DFT results

compound; symmetry; system; theory; near-Fermi-level density of states (DOS, window half-width ≈ 0.4 eV) [states/eV per atom]
TiPdAlAs; #31; zinc at the palladium position, 12.5% Zn doping; PBE; 0.729
hexagonal tantalum diboride; -; niobium at the tantalum position, 25% Nb doping; PBE; 0.329
TaMoSe4; P-6m2; neutral Mo vacancy, 24-atom cell; LDA; 0.715
t-platinum dibismuthide; -; antimony at the bismuth position (site 1 of 3), substitution level 1/18; r2SCAN; 0.394